Simulation summary

Compound; Symmetry; Case; Method; Remark; Result
a-Sn-Zn-O (Sn:Zn = 1:1) containing an H_i defect; -; -; HISS; "a learned potential made the glass; not checked against measurements"; σ of the lowest one-hop proton barrier to another O over sites, charge +1 0.27 eV
the reaction Ir(CH2CHCH2)3(g) + 3 HCHO(g) → Ir(s) + 3 CH2CCH2(g) + 3 CO(g) + 9/2 H2(g); -; -; r²SCAN+rVV10//rev-vdW-DF2; this method missed its lab check, putting depositions too far uphill; "ZPE-uncorrected reaction energy (electronic energies only) 5.16 eV; Gibbs reaction energy at 200 °C, all gases at 1 bar each -0.35 eV; Gibbs reaction energy at 300 °C, all gases at 1 bar each -1.28 eV; Gibbs reaction energy at 400 °C, all gases at 1 bar each -2.22 eV"
monoclinic hafnium dioxide; P21/c; Mg-Sc pair (Mg_Hf–Sc_Hf), charge 0, spin 1/2, about C1 symmetry, nucleus: O with 1 O at 1.33 Å, 1 Mg at 2.28 Å and 1 Hf at 2.31 Å, 1.33 Å from the atom with the most spin; hybrid DFT (HSE06); -; "isotropic ¹⁷O hyperfine constant A_iso -40.4 MHz; ¹⁷O anisotropic hfi parameter (A∥ − a)/2 -78.1 MHz; site spin magnetisation (Voronoi-cell integration) 0.435 electrons; s-orbital spin population in the atom's PAW sphere 0.008 electrons; l = 1 component of the spin population in the atom's PAW sphere 0.366 electrons"
bare Al(111) surface; -; "C atom (in CH2O; bonded to 2 H and O, and to Al of the surface) of the adsorbed product of the step OMe* → H2C=O* + H* (earlier: OMe is adsorbed alone), θ = 0.91 nm⁻²"; RPBE ΔSCF on r²SCAN+rVV10 geometries; "not checked against measurements; the product may have lower forms"; core-level C 1s binding-energy shift (relative to C bonded to 3 H and O in gaseous MeOH, after adding the adsorbate-free surface's work function) -3.62 eV
MoO2(acac)2 adsorbed on Mo(321) precovered with 1.2 acac per nm²; -; 1.67 nm² cell, acac: acetylacetonate; optB88-vdW//rev-vdW-DF2; the same calculation in rev-vdW-DF2 missed its lab check on clean surfaces; ΔE_ads (negative for stable adsorption) -6.11 eV
CH2N* → HCN* + H* on Co/Si-terminated CoSi2(110); -; -; r²SCAN+rVV10//rev-vdW-DF2; the same calculation in rev-vdW-DF2 missed its lab check; E_a from the adsorbed reactant 1.13 eV
transition state of the gas-phase ligand metathesis of Si(OCH3)4 with GeH4 yielding SiH(OCH3)3 and GeH3OCH3; -; singlet-state reaction; ωB97X-D3(BJ); -; "magnitude of the imaginary vibrational frequency 72 cm^-1; Hirshfeld charge of the first reactant fragment -0.07 e"
α-cristobalite SiO2(101) with 4.9 single silanols per nm²; -; "band of the bend of OH bonded to Hf and Sn (mixed with the Sn-O stretch of OH bonded to Hf and Sn; the lower in wavenumber of 2 such; one mode per cell) at the reacting site after the step Sn-O-H* + HfCl4 → Sn-O-HfCl3* + HCl (earlier: SnCl4 binds at O-H and loses Cl as HCl, then H2O replaces the grafted group's Cl with OH, releasing HCl (three times)), 1.6 nm² cell"; rev-vdW-DF2; "not checked against measurements; the product may have lower forms; less sure, as it couples to atoms that were held"; infrared intensity per cell for polarization perpendicular to the surface 38 km/mol
non-crystalline In–Ga–Zn oxide with [In]:[Ga]:[Zn] = 2:3:1; -; "Ga atom (bonded to 5 O; 3.45 Å from the defect) at an O vacancy holding one H (charge +1; as H on metal; the missing O was bonded to 2 In, 1 Ga and 1 Zn; nearest metals Ga at 2.1 Å, In at 2.2 Å, Zn at 2.3 Å, In at 2.9 Å and Ga at 3.5 Å)"; LAK on r²SCAN geometries; "such values missed their lab check; a learned potential made the glass"; C_Q(⁷¹Ga) -16.0 MHz
gaseous ZrF2(OH)2; -; name: difluorodihydroxozirconium; binary-encounter-Bethe (BEB) theory on G0W0 levels//ωB97X-D3(BJ); not checked against measurements; "total electron ionization cross section at 15 eV 0.542 Å²; total electron ionization cross section at 20 eV 2.51 Å²; total electron ionization cross section at 30 eV 5.58 Å²; total electron ionization cross section at 50 eV 8.73 Å²; total electron ionization cross section at 70 eV 9.99 Å²; total electron ionization cross section at 100 eV 10.4 Å²"
the gas-phase abstraction SiHCl3 + GeH3 → SiHCl2 + GeH3Cl; -; -; CCSD(T)//ωB97X-D3(BJ); "the same calculation in ωB97M-V missed its lab check on activation energies; its basis overbinds saddles with such heavy atoms, so the barrier is probably too low"; doublet TS enthalpy relative to isolated reactants (T = 298 K) 97.5 kJ/mol
O vacancy decorated with NH near the interface of amorphous SiO2 on amorphous InGaZnO4; -; at a depth of 6.4 Å in amorphous InGaZnO4 from interface 1; hybrid DFT (HSE06); "one site in one model; a metastable level; the glass itself may hold the carrier; the passivant doesn't stay bonded at the defect; a nearby site is lower; a lower state of another sort isn't counted; includes a wider rearrangement of the stack; an unsure charge correction; this method missed its lab check"; trap energy E_T − E_V for the +6/+5 transition, with respect to the a-InGaZnO4 valence band 1.75 eV
clean copper (110) surface; -; ordered monolayer of the phosphonic acid C4H11O3P (R-PO(OH)2 → RPO3H* + ½ H2, R = butyl), 1-molecule cell, 3.72 molecules/nm²; rev-vdW-DF2; "this kind of calculation missed its lab check; such tilts were far too large"; chain tilt angle from the surface normal 49 deg
heavily carbon-doped InN (P63mc, 6.25% of the indium replaced, 2.0×10²¹ dopant atoms/cm³); -; periodic array of neutral dopants, undoped r2SCAN lattice, site symmetry m, no SOC; HSE06 on r²SCAN geometries; "not checked against measurements; the host is distorted throughout the cell; its carriers are neither clearly free nor bound"; "valence-band shift ΔE_v relative to the undoped crystal, aligned at the host cores -0.022 eV; retained spectral weight at the valence band maximum (VBM) 58 %; C-projected weight of the valence-band edge 0.2 %"
clean NiAl(110); -; etch step CH3Cl(g) → CH3 (on 1 Al) + Cl (on 1 Al and 2 Ni) (CH3Cl breaking its C-Cl bond), periodic surface cell, 0.92 nm² in area; r²SCAN+rVV10; not checked against measurements; "reaction barrier with respect to the adsorbed reactant 0.78 eV; energy of the transition state relative to the isolated reactants 0.43 eV; reverse barrier 1.66 eV; effective barrier, defined as the largest rise from any state to a later state 0.78 eV"
non-crystalline In–Ga–Zn oxide with [In]:[Ga]:[Zn] = 1:3:6; -; "O atom (bonded to 1 In, 1 Ga and 2 Zn; 2.80 Å from the defect) at interstitial H (charge +1; as a hydroxyl; nearest metals Ga at 2.4 Å, Ga at 2.5 Å, Zn at 2.6 Å, Zn at 2.7 Å and Ga at 2.9 Å)"; DFT (r2SCAN); "not checked against measurements; a learned potential made the glass; without the cell's charged background, about 0.2 eV higher per unit of positive charge; with the core hole its sign may differ"; "initial-state O 1s binding energy relative to the average for oxygen in the defect-free film 0.45 eV; initial-state O 1s core-level shift (CLS) from the same atom's binding energy in the pristine structure 0.65 eV"
[MoO(C2O4)(OH)(H2O)2]⁰(aq); -; "distorted octahedral, doublet, ligand bound by 2 carboxyl O; ligand, in any protonation state: oxalate"; ωB97M-V/SMD//B3LYP-D4 with no outer waters; -; "Wiberg bond order, Mo–carboxyl O (minimum) 0.47; highest Mo–O(carboxyl) Wiberg bond order 0.54; WBI(Mo–O_oxo) 1.96; Mo-OH bond order (Wiberg) 0.79; WBI_min(Mo–OH2) 0.18; largest Mo–water Wiberg bond order 0.33"
β-Si3N4(0001) with 6.0 OH and 6.0 NH per nm²; -; "etch step (*N)2SiF2 + HF(g) + H2O(g) → (*N)SiF3 + *NH + H2O(g) (HF breaking the Si-N back bond, with H2O as the proton's relay; once the site has reacted with 1 HF; the site also has a dative bond to *NH2), 1.50 nm² cell"; r²SCAN+rVV10; "not checked against measurements; the surface is metastable, as it has a lower form"; "co-adsorption energy of the two reactant molecules (negative if bound) -1.52 eV; E_rxn (non-interacting products minus non-interacting reactants) -0.90 eV; reaction energy from separated reactants to adsorbed products -1.41 eV"
MoC; P-6m2; Ti migration by the interstitial mechanism; DFT (r2SCAN); not checked against measurements; "activation energy for migration within the (001) plane 2.11 eV; E_m (3D) 2.56 eV; highest saddle-point energy along the Ti diffusion path relative to bulk Ti 9.29 eV; relative energy of the true interstitial configuration, referenced to the most stable configuration with the atom on a host site 0.05 eV; migration barrier for purely interstitial diffusion, without occupying a host lattice site 2.06 eV"
Ni2Al3; P-3m1; vacancy-mediated migration of Nb, occupying the Ni lattice site, associated with a missing Ni atom; PBEsol on r²SCAN geometries; "not checked against measurements; an upper bound; activation energies built on it missed their lab check"; "activation energy for migration within the (001) plane 2.30 eV; upper bound on the 3D migration barrier 2.77 eV; peak energy of the highest impurity–vacancy exchange step, measured from the most strongly bound impurity–vacancy pair 2.06 eV"
aqueous oxidation of the Si-Si bond of SiH(OSiH3)(SiH3)-SiH3 (a cluster model of silicon's native oxide) by ClO⁻; -; single-step oxidation in 1 M etchant, 3 extra water molecules treated explicitly; r²SCAN-D4/SMD//B3LYP-D4; "this method missed its lab check; only the oxidant's O transfer was searched, and its Cl transfer may be much faster"; "ΔG‡(25 °C, largest rise from reactants or any earlier minimum) 41.9 kJ/mol; common logarithm of the transition-state theory (TST) rate per bond per second in 1 molar etchant at 25 °C 5.5"
AlN(10-10) surface with each top-layer Al capped by one NH2 and each top-layer N by one H; -; band of the bend of NH bonded to three Al (4 modes per cell) at the reacting site before the step N-H* + HfCl4 → N-HfCl3* + HCl, computational cell 0.9 nm² in area; HSE06-D3(BJ); -; intensity-weighted average harmonic wavenumber 976 cm^-1
first intermediate in the cleavage of the Si–O bond of the SiO2 cluster model Si(OSiH3)(OH)F-OSiH3 by H2F3⁻ in water; -; "3 further explicit waters, etchant at 1 mol/L, associative path; at this point: adduct"; B3LYP-D4/C-PCM; -; silicon–oxygen separation along the bond to the leaving group 1.681 Å
the transition state of the gas-phase abstraction Ti(N(CH3)2)3Cp + CH3 → Ti(CH3NCH2)(N(CH3)2)2Cp + CH4; -; doublet path; ωB97X-D3(BJ); -; "magnitude of the imaginary vibrational frequency 1312 cm^-1; Hirshfeld charge of the first reactant fragment 0.06 e; summed atomic spin populations Σρ_spin of the reactant 1 fragment 0.42"